Calculated properties

Compound  Symmetry  System  Method  Remark  Result
cubic Si(111)  Fd-3m, no. 227  reconstructed surface, 3.85 × 6.66 Å in-plane cell, 28.3 Å slab cut between planes separated by 2.36 Å, silicon site 1.30 Å deeper than the outermost atom  r²SCAN  -  Bader charge 0.08 e; d_min(Si-Si) 2.368 Å
TaC  Fm-3m  (111) surface, 15.5 Å slab, with a stepped cut in a cell of 6.31 × 6.31 Å at 60°, on one of the slab's two faces, for the C atom 2.31 Å below the outermost atom  r²SCAN  -  Bader charge -1.72 e; d_min(C-Ta) 2.078 Å
HfO2  P21/c  (001) surface, baddeleyite structure, axes a < b < c, β = 100°, 15.6 Å slab, cut between atomic planes 0.21 Å apart, with O outermost on both sides, reconstructed in a cell of 5.11 × 10.36 Å, on one of the slab's two faces, for the O atom 0.08 Å below the outermost atom  r²SCAN  -  Bader charge -1.22 e; minimum O–Hf separation (smallest of its 2 different values) 1.927 Å; d_min(O–Hf), higher of 2 distinct values 1.928 Å
cubic RuAl(111)  Pm-3m, no. 221  15.5 Å thick slab, stepped cut, 4.22 × 7.30 Å surface cell, topmost Ru atom  r²SCAN  r2SCAN probably overstates the clean faces' magnetism  Bader charge -1.02 e; d_min(Ru-Al) 2.457 Å; local magnetic moment 1.48 Bohr magnetons